First-principles data

The Ca–Ca complex (Ca(Al)–Ca(Al)) in AlN (charge 0, spin 1, about C1 symmetry, nucleus: Ca with 5 N at 2.16 to 2.70 Å, part of the defect, 2.27 Å from the atom with the most spin) was studied in PBEsol on HSE06 geometries, where its quadrupole coupling eQVzz/h of ⁴³Ca equals 3.41 MHz and its net spin on the atom (in its Voronoi cell) equals 0.052 electrons.